First-principles data

When a surface Ni atom (bonded to 9 Ni, and to Ti of the adsorbate; level with the adsorbate-free surface's top heavy atom; one of 2 alike) beside the adsorbed product of the step Ti(NMe2)4 → Ti(NMe2)3* + NMe2* on bare Ni(111) (coverage 1.20 per nm²) is calculated with r2SCAN ΔSCF on r2SCAN+rVV10 geometries (remark: its lab check passed, but had no case like this; its calibration, in a metal, may not carry over; the product may have lower forms; about the mean of a spin-split line), the core-level Ni 2p3/2 binding energy (from the Fermi level, calibrated to one measured line) is 851.89 eV.